First-principles data

## Zn₇Mo (No. 225)
linear response in r2SCAN results
EPC constant λ (r2SCAN, SOC-corrected where applicable): 0.28

## (111)-oriented In₄As₃Te surface (No. 121)
r2SCAN+rVV10 results
surface formation energy: 0.5 J/m^2

## DyCd2 (P6/mmm)
DFT (r2SCAN) results
calculated density: 8.93 g cm⁻³
signed distance to the hull of all other phases (positive above): -30 meV per atom
density of states at the Fermi energy: 0.65 per eV per atom

## (331)-oriented Zn₂RuSc surface (No. 225)
DFT (r2SCAN) results
remark: perhaps lowered by a distortion
surface formation energy: 1.3 J/m^2

## ordered Na₀.₅Li₀.₅GaSi₂O₆ (No. 5)
DFT (r2SCAN) results
calculated density: 3.81 g cm⁻³
signed distance to the hull of all other phases (positive above): 10 meV per atom
E_coh per atom: 5.75 eV per atom

## CdAg₂SiTeS₃ (No. 8)
B3LYP results
static εr: 10

## ordered MoTe₀.₅Se₁.₅ (No. 156)
G0W0@r2SCAN (with r2SCAN's spin-orbit coupling added) results
calculated Eg^dir (G0W0+SOC): 1.16 eV
calculated energy of the minimum direct gap above Eg in G₀W₀ with SO coupling: 0.13 eV

## A15 V3Si (Pm-3n), (110) surface
DFT (PBEsol) results
surface formation energy: 2.9 J/m^2

## CuGd₂KSe₄ (No. 63)
DFT (r2SCAN) results
enthalpy of formation: -1.7 eV per atom

## Mo₅Ta₆Ti (No. 65)
r2SCAN+rVV10, from the optical spectrum results
free-carrier plasma frequency ωp: 5.70 eV

## lacunar spinel Ta₄GaSe₈
r2SCAN, from the Fermi surface results
average Drude plasma frequency: 1.28 eV

## FeSr₂O₃ (No. 71)
DFT (r2SCAN) results
compression modulus: 105 GPa

## (01-12)-oriented InScO₃ surface (No. 148)
DFT (r2SCAN) results
surface formation energy: 1.3 J/m^2

## CsGdS4 (P4/nbm)
DFT (r2SCAN) results
V/N: 26 Å³ per atom

## GeTe₂ (No. 14), temperature: 900, bands: hse06, carriers: holes, doping: 19
strained cells' levels (r2SCAN, without spin-orbit coupling) results
valence-band deformation potential: 2.9 eV

## ordered BeTe₀.₇₅Se₀.₂₅ (No. 115)
DFT (r2SCAN) results
phononic thermal conductivity κph parallel to the crystallographic a axis at 300 K from the BTE at the r2SCAN level: 44.35 W m⁻¹ K⁻¹
κph(300 K) parallel to b from the Peierls–Boltzmann equation at the r²SCAN level: 44.35 W m⁻¹ K⁻¹
κph ∥ c (300 K, BTE, r2SCAN): 30.46 W m⁻¹ K⁻¹
phonon mean free path at 50% cumulative lattice thermal conductivity at 300 K (BTE, r2SCAN): 119.9 nm
isotopically pure average lattice thermal conductivity at 300 K (r2SCAN, BTE): 54.80 W m⁻¹ K⁻¹
r2SCAN BTE 4ph share of heat-carrying phonon scattering at T = 300 K: 6.3 %